Crystal & Space group & System & Functional & Result \\
\hline
Nb$_{2}$TaAu$_{2}$ & No. 69 & - & PBEsol & density of states within about 0.4 eV of the Fermi energy 0.642 states/eV per atom \\
ZrAgZn$_{2}$ & No. 123 & $\mathrm{Al_{Zn}}$ defect, site fraction 1/16 & r2SCAN & energy of substitution -0.3 eV \\